Simulation summary

## dipalladium silicide [P-62m, hexagonal], substitutional Ni impurity at the Si site, most favorable crystallographically distinct site, rich conditions limited only by the pure elements or spontaneous vacancies, no other intermetallics or compounds included
r²SCAN results
remark: not checked against measurements
Ni impurity formation energy in the Pd-rich limit, referenced to bulk Ni: -0.07 eV
Ni impurity formation energy in the Si-rich limit, referenced to bulk Ni: 2.01 eV

## HfO2 [Pca21], interstitial O, net spin 1 μB at charge +1 and 0 μB at charge 0
HSE06 results
remark: one charge is never the lowest (negative U); the carrier changes its orbital on the way; such barriers missed their lab check, and real ones can be far lower
nonradiative hole capture barrier in the Marcus approximation, charge state 0 before capture: 0.04 eV

## IrO2 [P42/mnm], Bi on O's site
optB86b-vdW on r2SCAN geometries results
remark: not checked against measurements
Bi impurity formation energy, referenced to bulk Bi and O2: 8.66 eV

## cleavage of MoO2Cl2* into MoO2Cl* + Cl* on a Mo3Si(110) slab terminated by Si and pre-covered by 7.4 CH3 per nm², A = 1.35 nm²
harmonic transition-state theory on r2SCAN+rVV10//rev-vdW-DF2 results
remark: the same calculation in rev-vdW-DF2 missed its lab check on clean surfaces' barriers; the layer has a lower arrangement that the search missed; the saddle has no imaginary mode on a rigid slab; the surface itself rearranges; the layer rearranges into a higher form than its reference, and a lower one may exist; may be too fast, as any rise to the separated fragments isn't counted
log10(sr) at 300 °C, with sr the reactive sticking coefficient without blocking by the layer: -0.1

## CH3CCH* → CH2CCH* + H* on the Al-terminated Ni2Al3(10-11) surface
rev-vdW-DF2 results
remark: this method missed its lab check
Ea from the adsorbed reactant: 1.13 eV
Ea,app (from the gas-phase reactant): -1.54 eV

## C-type yttrium sesquioxide, defect pair of a substitutional Si impurity at the Y site and interstitial O, defect charge +1, C1 point symmetry
HSE06 at r2SCAN's lattice results
interatomic distance d_Si–O from the defect Si, averaged over 3 adjacent O atoms: 1.644 Å
O–O bond length at the defect: 1.436 Å

## Zn on Hf's site near the interface of amorphous HfO2 on amorphous In3GaZn2O8, 1.7 Å into the amorphous HfO2 from interface 2, at a site bonded to 6 O
HISS results
remark: one site in one model; a metastable level in HSE06; involves a charge at which the stack's own anions bond to each other; the same calculation in HSE06 missed its lab check
E(+1/0) − EV, with EV of amorphous In3GaZn2O8: 1.28 eV
E(0/-1) − EV, with EV of amorphous In3GaZn2O8: 2.61 eV

## MoN [Pnma], interstitial S, S takes a site of N and pushes that atom out, under 1 bar each of H2S and H2, if no compound forms
PBEsol on rescaled r2SCAN geometries results
remark: not checked against measurements; the defect's cell may have distorted, which slightly raises its energy; the small cell strains the interstitial, raising its energy
log10 of the sulfur solubility (atoms per host atom) at 100 °C: -61.5
log10 of the sulfur solubility (atoms per host atom) at 400 °C: -35.4
log10 of the sulfur solubility (atoms per host atom) at 800 °C: -23.2

## IrSi [Pnma], interstitial Li
r²SCAN results
partial charge on lithium from Bader analysis: 0.80 e
magnetic moment on the Li atom: 0 μB
V_rel: 7.2 Å³
minimum Li-Si distance: 2.18 Å
minimum Li-Ir distance: 2.42 Å

## AlAs (F-43m) with 6.25% of the As atoms replaced by Si (1.4×10²¹ cm⁻³), neutral dopants in a periodic supercell, undoped r2SCAN lattice parameters, without SOC
TASK on r2SCAN geometries results
remark: not checked against measurements; the mass is rough, as the band is strongly mixed
Fermi velocity relative to that of the undoped band, corrected for supercell zone folding: 1.02

## zinc monoselenide, substitutional Al impurity at the Zn site, charge +1, defect conc. 1E20 cm-3, w/o free-carrier scattering
PBEsol (partly with r2SCAN force constants) + T-matrix and Boltzmann transport results
remark: the same calculation in r2SCAN missed its lab check on dopants that give free carriers; the defect's scattering is probably a little low
mean phonon-defect scattering rate at 0.5 THz (force-constant perturbation only): 0.0052 ns⁻¹
mean phonon-defect scattering rate at 1 THz (force-constant perturbation only): 0.099 ns⁻¹
mean phonon-defect scattering rate at 1.5 THz (force-constant perturbation only): 2.0 ns⁻¹
mean phonon-defect scattering rate at 2 THz (force-constant perturbation only): 21 ns⁻¹
mean phonon-defect scattering rate at 3 THz (force-constant perturbation only): 30 ns⁻¹

## ditungsten nitride [I41/amd, tetragonal], free-standing [100] nanowire (d = 0.57 nm), wire stoichiometry W6N3, 9 atoms in the 1D unit cell
RPBE on rescaled r2SCAN geometries results
remark: not checked against measurements; partly reconstructed from the ideal cut
formation energy per atom relative to the parent bulk crystal at 0 K: 1.096 eV per atom
surface excess energy based on nominal area at 0 K: 2.03 J/m^2

## tungstia [P21/c, monoclinic], substitutional Zn impurity at the W site
r²SCAN results
remark: this charge state isn't settled
net atomic charge of Zn from Bader analysis, defect charge state +1: 1.47 e
net atomic charge of Zn from Bader analysis, defect charge state -1: 1.48 e
net atomic charge of Zn from Bader analysis, defect charge state -4: 1.48 e

## a-In-Zn-O (cation ratio In:Zn = 2:1), O atom (bonded to 2 In and 1 Zn; 2.85 Å from the defect) at an O vacancy (charge +2; the missing O was bonded to 3 In and 1 Zn; nearest metals Zn at 2.1 Å, In at 2.4 Å, In at 2.5 Å, In at 3.0 Å and Zn at 3.7 Å)
HSE06 on r2SCAN geometries results
remark: such values missed their lab check; a learned potential made the glass; includes a lasting rearrangement of the glass
¹⁷O QCC (C_Q): 6.16 MHz

## a-Ga-Zn-O (cation ratio Ga:Zn = 2:1), O atom (bonded to 3 Ga; 2.75 Å from the defect) at interstitial H (charge -1; as H on metal; nearest metals Ga at 1.5 Å, Ga at 2.5 Å, Ga at 2.8 Å, Ga at 3.0 Å and Ga at 3.1 Å)
r²SCAN results
remark: such values missed their lab check; a learned potential made the glass; usually not the lowest form at this charge
¹⁷O QCC (C_Q): 4.83 MHz
quadrupole asymmetry parameter η: 0.11

## F-43m AlSb containing 5.4×10²⁰ cm⁻³ of Mg_Al defects (3.12% of Al sites), neutral dopants in a periodic supercell, lattice constants fixed at the undoped r2SCAN+rVV10 values, without SOC
TASK on r2SCAN geometries results
remark: not checked against measurements
VBM energy of the doped crystal relative to the pristine VBM, after alignment at the host cores: 0.068 eV
retained spectral weight at the valence band maximum (VBM): 96 %
Mg character of the VBM: 0.4 %
conduction-band shift ΔEc relative to the undoped crystal, aligned at the host cores: 0.046 eV
Bloch character retained by the conduction band edge: 98 %
Mg contribution to the conduction band minimum: 0.2 %

## bare bixbyite In2O3(111), Cl atom (bonded to Hf; one of 3 alike) of intact adsorbed HfCl4, coverage 0.56 per nm²
HSE06 ΔSCF on r2SCAN+rVV10 geometries results
remark: its lab check passed, but had no case like this; partly dissociated, with a bond stretched by over 18%; at best metastable, as a reacted form is lower
Cl 2p3/2 core-level binding energy (CLBE, from the surface's pre-adsorption vacuum level, aligned to one measured peak): 203.82 eV

## vanadium(III) nitride [P-6m2, hexagonal], Zr diffusion via vacancies, V-site substitutional–vacancy pair, vacancy also on the V site
r²SCAN results
remark: a structure wasn't relaxed in its final electronic state
net Bader charge of the Zr atom in the transition state: 2.00 e
m_Zr at the TS: 0.04 μB
relaxation volume ΔV_rel at the transition state: 8.6 Å³
nearest zirconium-nitrogen distance at the transition state: 2.11 Å
nearest zirconium-vanadium distance at the transition state: 2.68 Å

## reaction MoO2Cl2(g) + 5/3 BH3(g) → Mo(s) + 2/3 BCl3(g) + BH2OH(g) + H2O(g)
rev-vdW-DF2 results
remark: this method missed its lab check, putting depositions too far uphill
electronic energy of reaction: -2.54 eV
ΔG_rxn (200 °C, each gas at 1 bar): -2.22 eV
ΔG_rxn (300 °C, each gas at 1 bar): -2.21 eV
ΔG_rxn (400 °C, each gas at 1 bar): -2.19 eV

## elementary step SiH2F* + * → SiHF* + H* on Pt(111)
rev-vdW-DF2 results
remark: this method missed its lab check; the saddle is mainly another motion than the bond's breaking
Ea from the adsorbed reactant: 0.02 eV

## nickel [Fm-3m, cubic], freestanding (111) thin film (t = 2.2 nm), 11 atomic layers thick, [10-1] transport direction, T = 300 K
r2SCAN on rescaled PBEsol geometries results
remark: not checked against measurements
ballistic conductance per width G/W at -0.2 eV relative to the Fermi level: 41.0 G₀/nm
ballistic conductance per width G/W at -0.1 eV relative to the Fermi level: 42.1 G₀/nm
ballistic conductance per width G/W at +0.1 eV relative to the Fermi level: 44.5 G₀/nm
ballistic conductance per width G/W at +0.2 eV relative to the Fermi level: 44.0 G₀/nm

## V_O near the a-HfO2/a-Al2O3 interface, 5.0 Å from interface 1 on the amorphous Al2O3 side
HISS results
remark: one site in one model; a metastable level in HSE06; includes a wider rearrangement of the stack; a lower state of another sort isn't counted; an unsure charge correction; a lower structure may be missing; the same calculation in HSE06 missed its lab check
E(+2/+1) − EV, with EV of amorphous HfO2: 4.53 eV

## amorphous multicomponent oxide with In, Ga and Zn cations in a mole ratio of 2:1:3, In atom (bonded to 5 O and 1 H; to 6 O without the defect; 1.97 Å from the defect) at an O vacancy holding one H (charge -1; as H on metal; the missing O was bonded to 3 In and 1 Zn; nearest metals In at 2.0 Å, In at 2.1 Å, Zn at 2.4 Å, Zn at 3.2 Å and Zn at 3.2 Å)
LAK on r2SCAN geometries results
remark: such values missed their lab check, which had only other elements; a learned potential made the glass; it may ionize in a larger cell; metals trap two of the electrons, and in HSE06 such forms are almost never as stable as charge +1; includes a lasting rearrangement of the glass
nuclear quadrupole interaction constant C_Q(¹¹⁵In): 110 MHz

## InGaZnO4 (amorphous, quench rate = 3 K/ps), O atom (bonded to 1 In and 2 Zn; 3.54 Å from the defect) at an O vacancy holding one H (charge -1; as H on metal; the missing O was bonded to 3 Ga; nearest metals Ga at 1.7 Å, Ga at 2.0 Å, Ga at 2.2 Å, Ga at 3.0 Å and Zn at 3.3 Å)
LAK on r2SCAN geometries results
remark: such values missed their lab check; a learned potential made the glass; metals trap two of the electrons, and in HSE06 such forms are almost never as stable as charge +1
¹⁷O QCC (C_Q): 3.84 MHz